Calculated properties

scission of surface-bound CH₃C(O)₂CHC(CH₃)O into surface-bound CH₃C(CH)O and CH₃C(O)O on Pt(111) was studied in rev-vdW-DF2, where its transition-state C–C bond length for the bond being broken equals 1.95 Å, its imaginary frequency of the transition state (magnitude, rigid slab) equals 440 cm^-1, its net atomic Bader charges summed over the adsorbate in the transition state equals -0.76 e and its zero-point energy contribution to the forward activation barrier equals -0.04 eV.